Computed values

rev-vdW-DF2//r2SCAN+rVV10 gives the reaction Hf* + 4 F* + 2 SiCl4(g) → Hf vacancy + HfF2Cl2(g) + 2 SiFCl3(g) at a top Hf atom (originally bonded to already come out onto the surface, 6.3 Å from its site, and has 6 F) on fluorinated monoclinic HfO2(-111), with 18.3 F per nm² (in a rebuilt form of the surface, 1.31 nm² cell) (remark: r2SCAN+rVV10 missed its lab check on which materials etch; the surface has many rebuilt forms, and lower ones may exist; the surface is metastable, as it has a lower form) an overall ΔE per removed atom of 1.71 eV. HSE06-D3(BJ)//r2SCAN+rVV10 predicts that the etch reaction HfF4(s) + 2 CH3SH(g) → HfF2(SCH3)2(g) + 2 HF(g) of bulk HfF4 crystal (C2/c) (remark: only r2SCAN+rVV10 has a lab check's verdict) has an overall ΔE per removed atom of 4.06 eV. ωB97M-V//r2SCAN+rVV10 gives the reaction Mg* + 2 F* + Hhfac(g) → Mg vacancy + MgF(hfac)(g) + HF(g) at a top Mg atom (originally bonded to 5 F) on MgF2(110) surface (1.58 nm^2 surface supercell) (remark: r2SCAN+rVV10 missed its lab check on which materials etch) an overall ΔE per removed atom of 5.05 eV. HSE06-D3(BJ)//r2SCAN+rVV10 predicts that the reaction Li* + F* + NH3(g) → Li vacancy + LiF(NH3)(g) at a top Li atom (originally bonded to 5 F) on LiF(100) surface (1.18 nm^2 surface supercell) (remark: not checked against measurements) has an overall ΔE per removed atom of 3.32 eV. r2SCAN+rVV10 predicts that the reaction Al* + 3 F* + 3 Sn(acac)2(g) → Al vacancy + Al(acac)3(g) + 3 SnF(acac)(g) at a top Al atom (originally bonded to 3 F and 3 O) on fluorine-passivated α-Al2O3(0001) with 10.2 fluorine atoms per nm² (rebuilt surface structure, A_cell = 1.37 nm²) (remark: this method missed its lab check on which materials etch; the starting site has a lower form; the surface has many rebuilt forms, and lower ones may exist) has an overall ΔE per removed atom of 2.83 eV. RPBE//r2SCAN+rVV10 gives the reaction Al* + 3 F* + Zn(C2H5)2(g) → Al vacancy + AlF2(C2H5)(g) + ZnF(C2H5)(g) at a top Al atom (originally bonded to 5 F) on five-coordinate site of α-AlF3(01-12) (1.92 nm^2 surface supercell) (remark: r2SCAN+rVV10 missed its lab check on which materials etch) an overall ΔE per removed atom of 3.70 eV. HSE06-D3(BJ)//r2SCAN+rVV10 gives the reaction In* + 3 F* + Hhfac(g) → In vacancy + InF2(hfac)(g) + HF(g) at a top In atom (originally bonded to 3 O and 3 F) on surface-fluorinated bixbyite In2O3(111) (F coverage: 3.4 atoms/nm²) (1.78 nm^2 surface supercell) (remark: r2SCAN+rVV10 missed its lab check on which materials etch) an overall ΔE per removed atom of 5.38 eV. rev-vdW-DF2//r2SCAN+rVV10 predicts that the reaction Hf* + 4 F* + 4 NH3(g) → Hf vacancy + Hf(NH2)4(g) + 4 HF(g) at a top Hf atom (originally bonded to already come out onto the surface, 6.3 Å from its site, and has 6 F) on F-terminated m-HfO2(-111) (18.3 F nm⁻²) (rebuilt surface structure, A_cell = 1.31 nm²) (remark: r2SCAN+rVV10 missed its lab check on which materials etch; the surface has many rebuilt forms, and lower ones may exist; the surface is metastable, as it has a lower form) has an overall ΔE per removed atom of 7.11 eV. r2SCAN+rVV10 predicts that the reaction Zn* + 2 F* + 2 Hacac(g) → Zn vacancy + Zn(acac)2(g) + 2 HF(g) at a top Zn atom (originally bonded to 5 F) on ZnF2(110) surface (1.65 nm^2 surface supercell) (remark: this method missed its lab check on which materials etch) has an overall ΔE per removed atom of 2.92 eV. RPBE//r2SCAN+rVV10 gives the reaction Ga* + 3 F* + 2 Hhfac(g) → GaF(hfac)2(g) + 2 HF(g) at the added Ga atom (originally bonded to 6 F) on GaF3(01-12) with an extra GaF3 formula unit (2.01 nm^2 surface supercell) (remark: r2SCAN+rVV10 missed its lab check on which materials etch) an overall ΔE per removed atom of 0.56 eV. RPBE//r2SCAN+rVV10 gives the reaction Zr* + 4 F* + Ga(NMe2)3(g) → Zr vacancy + ZrF3(NMe2)(g) + GaF(NMe2)2(g) at a top Zr atom (originally bonded to already come out onto the surface, 6.4 Å from its site, and has 6 F) on F-terminated m-ZrO2(-111) (18.0 F nm⁻²) (rebuilt surface structure, A_cell = 1.33 nm²) (remark: r2SCAN+rVV10 missed its lab check on which materials etch; the surface has many rebuilt forms, and lower ones may exist; the surface is metastable, as it has a lower form) an overall ΔE per removed atom of 1.19 eV. HSE06-D3(BJ)//r2SCAN+rVV10 predicts that the reaction Ga* + 3 F* + Zn(C2H5)2(g) → Ga vacancy + GaF2(C2H5)(g) + ZnF(C2H5)(g) at a top Ga atom (originally bonded to 3 F and 2 O) on surface-fluorinated β-Ga2O3(010), 11.6 F nm⁻² (1.37 nm^2 surface supercell) (remark: r2SCAN+rVV10 missed its lab check on which materials etch; the surface is metastable, as it has a lower form) has an overall ΔE per removed atom of 3.64 eV. rev-vdW-DF2//r2SCAN+rVV10 gives the etch reaction NiCl2(s) + CH3OH(g) → NiCl(OCH3)(g) + HCl(g) of bulk NiCl2 crystal (R-3m) (remark: only r2SCAN+rVV10 has a lab check's verdict) an overall ΔE per removed atom of 2.46 eV. rev-vdW-DF2//r2SCAN+rVV10 predicts that the reaction Co* + 2 Cl* + 2 HBr(g) → Co vacancy + CoBr2(g) + 2 HCl(g) at a top Co atom (originally bonded to 5 Cl) on CoCl2(10-14) surface (1.49 nm^2 surface supercell) (remark: r2SCAN+rVV10 missed its lab check on which materials etch) has an overall ΔE per removed atom of 1.85 eV. HSE06-D3(BJ)//r2SCAN+rVV10 gives the reaction Zr* + 4 F* + 3 SiH4(g) → Zr vacancy + ZrH3F(g) + 3 SiH3F(g) at a top Zr atom (originally bonded to 6 F) on β-ZrF4(100) (1.54 nm² cell) (remark: r2SCAN+rVV10 missed its lab check on which materials etch) an overall ΔE per removed atom of 6.65 eV. rev-vdW-DF2//r2SCAN+rVV10 predicts that the reaction Zr* + 4 F* + SiCl4(g) → Zr vacancy + ZrF3Cl(g) + SiFCl3(g) at a top Zr atom (originally bonded to 6 F) on ZrF4 (β polymorph), (100) surface (1.54 nm^2 surface supercell) (remark: r2SCAN+rVV10 missed its lab check on which materials etch) has an overall ΔE per removed atom of 2.31 eV. RPBE//r2SCAN+rVV10 predicts that the etch reaction SnF4(s) + 4 CH4(g) → Sn(CH3)4(g) + 4 HF(g) of bulk SnF4 (I4/mmm) (remark: only r2SCAN+rVV10 has a lab check's verdict) has an overall ΔE per removed atom of 3.46 eV. RPBE//r2SCAN+rVV10 gives the etch reaction ZnCl2(s) + 2 CH3OH(g) → Zn(OCH3)2(g) + 2 HCl(g) of bulk ZnCl2 crystal (Pna21) (remark: only r2SCAN+rVV10 has a lab check's verdict) an overall ΔE per removed atom of 2.49 eV. r2SCAN+rVV10 predicts that the reaction Y* + 3 F* + 3 Hhfac(g) → Y vacancy + Y(hfac)3(g) + 3 HF(g) at a top Y atom (originally bonded to 3 O and 3 F) on surface-fluorinated bixbyite Y2O3(111) (F coverage: 3.1 atoms/nm²) (1.94 nm^2 surface supercell) (remark: this method missed its lab check on which materials etch) has an overall ΔE per removed atom of 6.90 eV. RPBE//r2SCAN+rVV10 predicts that the reaction Al* + 3 F* + 3 C2H6(g) → Al vacancy + Al(C2H5)3(g) + 3 HF(g) at a top Al atom (originally bonded to 4 F and 2 O) on amorphous AlOF model (rebuilt surface structure, A_cell = 1.39 nm²) (remark: r2SCAN+rVV10 missed its lab check on which materials etch; one site of one small amorphous model) has an overall ΔE per removed atom of 9.04 eV. HSE06-D3(BJ)//r2SCAN+rVV10 predicts that the etch reaction ScF3(s) + 2 pyridine(g) → ScF3(py)2(g) (py = pyridine) of bulk ScF3 crystal (Pm-3m) (remark: only r2SCAN+rVV10 has a lab check's verdict) has an overall ΔE per removed atom of 1.08 eV. HSE06-D3(BJ)//r2SCAN+rVV10 gives the etch reaction ZnO(s) + 2 CH3SH(g) → Zn(SCH3)2(g) + H2O(g) of bulk ZnO crystal (P63mc) (remark: only r2SCAN+rVV10 has a lab check's verdict) an overall ΔE per removed atom of 0.90 eV. ωB97M-V//r2SCAN+rVV10 gives the etch reaction YF3(s) + H(Me2amd)(g) → YF2(Me2amd)(g) + HF(g) (Me2amd = N,N'-dimethylacetamidinate) of bulk YF3 crystal (Pnma) (remark: only r2SCAN+rVV10 has a lab check's verdict) an overall ΔE per removed atom of 4.80 eV. ωB97M-V//r2SCAN+rVV10 gives the etch reaction LaF3(s) + CH3CN(g) → LaF3(CH3CN)(g) of bulk LaF3 crystal (P-3c1) (remark: only r2SCAN+rVV10 has a lab check's verdict) an overall ΔE per removed atom of 3.81 eV.